Simulation summary

Formula; Symmetry; Functional; in-plane mh* [mₑ]; Density of states effective mass of holes [mₑ]; Nv at 300 K [cm⁻³]; Separation of the two highest valence bands in the VBM spin channel [eV]; Separation of the valence-band edges of the two spin channels [eV]
C12H9GdN2O8; Cc; r²SCAN+rVV10; 4.2; 6.7; 4.4e+20; 0.06; 0.00
MnNpSe4; P2/m; r²SCAN+rVV10; 0.86; 1.6; 5.1e+19; 0.06; 0.25